## KHgAs (P63/mmc), (11-20) surface, 4.5 Å film
r²SCAN results
γ_surf: 0.38 J/m²

## (0 0 1) tetragonal ordered Sc0.5Al0.5N surface (I41/amd), film thickness 8.3 Å
GGA-PBE results
remark: doubtful: it includes the strain energy of another functional's geometry
γ_surf: 1.40 J/m²